At the PET-OMat-S (machine-learned potential) level, TaNbC2 (Cm) (-1% uniaxial strain along [001]) shows an energy difference ΔE with respect to the unstrained lattice of 1.310 meV per atom and a uniaxial stress (+ tensile, − compressive) of -3.793 GPa.
At the MACE-MPA-0 (machine-learned potential) level, AlGaInSb<sub>3</sub> (P3m1, trigonal) (under uniaxial strain of +3.6% in the [11-20] direction) shows an energy difference ΔE with respect to the unstrained lattice of 7.082 meV per atom and a uniaxial stress (+ tensile, − compressive) of 1.931 GPa.
At the DFT (PBEsol) level, ZrSiO4 (F-43m) (-1.5% biaxial strain in the (110) plane, other dimensions held) shows an energy difference ΔE with respect to the unstrained lattice of 7.696 meV per atom and a mean in-plane normal stress in the tension-positive convention of -3.598 GPa.
At the DFT (PBE) level, Sn<sub>2</sub>S<sub>3</sub>Te (Ima2, orthorhombic) ([100], [001] shear strain component = +1.5%) shows an energy difference ΔE with respect to the unstrained lattice of 0.265 meV per atom and a shear stress τ of 0.211 GPa.
At the MACE-MPA-0 (machine-learned potential) level, cobalt chromate (CoCrO<sub>4</sub>) (Cmcm, orthorhombic) (+0.8% biaxial strain parallel to (010)) shows an energy difference ΔE with respect to the unstrained lattice of 0.712 meV per atom and a mean in-plane normal stress in the tension-positive convention of 1.099 GPa.
At the MACE-MPA-0 (machine-learned potential) level, ScYbSi<sub>2</sub> (Amm2, orthorhombic) (+1.5% biaxial strain parallel to (100)) shows an energy difference ΔE with respect to the unstrained lattice of 3.949 meV per atom and a mean in-plane normal stress in the tension-positive convention of 2.023 GPa.
According to DFT (PBE), TiPtSi (Pnma) (+1.6% biaxial strain in the (001) plane, other dimensions held) has an energy difference ΔE with respect to the unstrained lattice of 9.653 meV per atom and a mean in-plane normal stress in the tension-positive convention of 6.191 GPa.
At the PBE+D3(BJ) level, WMoS3Se (P3m1) (-2.4% uniaxial strain along [0001]) shows an energy difference ΔE with respect to the unstrained lattice of 2.664 meV per atom and a uniaxial stress (+ tensile, − compressive) of -1.943 GPa.
According to MACE-MPA-0 (machine-learned potential), Al<sub>6</sub>N<sub>5</sub>P (Cm, monoclinic) ((001) biaxial strain, ε<sub>∥</sub> = -3%, ε<sub>⊥</sub> = 0) has an energy difference ΔE with respect to the unstrained lattice of 25.24 meV per atom and a mean in-plane normal stress in the tension-positive convention of -11.64 GPa.
According to PET-MAD-S 1.6+D3(BJ) (machine-learned potential), monoclinic AlCl3 (C2/m) (+2.4% (001) biaxial strain) has an energy difference ΔE with respect to the unstrained lattice of 8.001 meV per atom and a mean in-plane normal stress in the tension-positive convention of 2.339 GPa.
At the MACE-MPA-0+D3(BJ) (machine-learned potential) level, hexagonal mercuric oxide (under uniaxial strain of +0.75% in the [1-100] direction) shows an energy difference ΔE with respect to the unstrained lattice of 0.140 meV per atom and a uniaxial stress (+ tensile, − compressive) of 0.354 GPa.
At the DFT (PBE) level, HgSn<sub>2</sub>SeTe<sub>2</sub> (P-3m1, trigonal) ((0001) biaxial strain, ε<sub>∥</sub> = -1.5%, ε<sub>⊥</sub> = 0) (remark: doubtful) shows an energy difference ΔE with respect to the unstrained lattice of 4.680 meV per atom.